First-principles data

- Zn3Tl3AlGa2O12 [Cm]: WC (remark: doubtful: it includes the strain energy of another functional's geometry) energy of mixing ΔE_mix (reference states: ZnTlGaO4 and ZnTlAlO4, both in space group R3m) -1.531 meV/atom
- Zn3Tl3Al2GaO12 [Cm]: WC (remark: doubtful: it includes the strain energy of another functional's geometry) energy of mixing ΔE_mix (reference states: ZnTlGaO4 and ZnTlAlO4, both in space group R3m) -2.152 meV/atom